Computed values

Within LDA, Y₅NiAu₄ (110) (space group P4/mmm) (9.9 Å film) (remark: doubtful: it includes the strain energy of another functional's geometry) is found to have a specific surface energy of 1.4 J m-2. Within r²SCAN, the (101) surface of Sc3Cu2 (space group P4/mmm) (12.6 Å film) is found to have a specific surface energy of 1.6 J m-2. Within MACE-MPA-0 (machine-learned potential), TiTcCoSn (110) (space group F4̄3m) (4.3 Å film) is found to have a specific surface energy of 1.7 J m-2. Li₂CdGe (110) (space group Fm3̄m) (6.7 Å film) was studied in LDA (remark: doubtful: it includes the strain energy of another functional's geometry), where its specific surface energy equals 0.8 J m-2.